DFT results

DFT (r2SCAN) predicts that a neutral In-on-Mg antisite (site 2 of 2) in SrMg6In6 (C2/m) (26-atom cell) has a N(E) within ~0.4 eV of E_F of 0.350 states/eV per atom. DFT (PBEsol) gives TaNbNi10 (P-1) a N(E) within ~0.4 eV of E_F of 0.939 states/eV per atom and a ΔE_mix vs. C2/m TaNi₅ and C2/m NbNi₅ of -0.021 meV/atom. OFR2 predicts that MgPd₂Zn (Immm, #71) has a N(E) within ~0.4 eV of E_F of 0.234 states/eV per atom. HISS gives a neutral Nb vacancy (7-fold site) in Nb5Si4 (P63/mcm) (36-atom cell) a N(E) within ~0.4 eV of E_F of 0.363 states/eV per atom. hybrid DFT (HSE06) gives a Cu-for-Mo substitution (Cu(Mo)) in D019 MoCo₃ (16.7% Cu) (remark: doubtful: the cell isn't fully relaxed) a N(E) within ~0.4 eV of E_F of 0.474 states/eV per atom, a near-E_F spin polarization of 3.70 %, a net spin magnetisation per cell of 36.72 μ_B and a largest local magnetic moment (spin contribution) of 2.151 μ_B. DFT (PBEsol) predicts that a S-for-C substitution (S(C)) (site 2 of 2) in Hf₈C₃N₂ (C2/m, #12) (1 in 6) has a N(E) within ~0.4 eV of E_F of 0.429 states/eV per atom. DFT (PBEsol) predicts that Ba₂ScSnO₆ (Fm3̄m, #225) has a N(E) within ~0.4 eV of E_F of 0.707 states/eV per atom. HSE12s gives a neutral missing N atom (v(N)) (site 1 of 5) in Ga₆Al₂N₅As₃ (P1, #1) (32-atom cell) a N(E) within ~0.4 eV of E_F of 0.083 states/eV per atom. DFT (LDA) gives CaLaAgSi₃ (Fmmm, #69) a N(E) within ~0.4 eV of E_F of 0.368 states/eV per atom. DFT (LDA) predicts that an As-for-Te substitution (As(Te)) (site 2 of 2) in ZrTe₂ (P6₃mc, #186) (1 in 16) (remark: doubtful: the average over energy may be far from the value at the Fermi level itself, and can even change the other way) has a N(E) within ~0.4 eV of E_F of 0.313 states/eV per atom. r2SCAN+D3(BJ)-ATM predicts that a neutral Ta-on-W antisite in TaWMo2 (P4/mmm) (32-atom cell) has a N(E) within ~0.4 eV of E_F of 0.460 states/eV per atom. DFT (PBEsol) gives a neutral missing Mg atom (v(Mg)) in MgWPd₆ (P4/mmm, #123) (32-atom cell) a N(E) within ~0.4 eV of E_F of 0.519 states/eV per atom.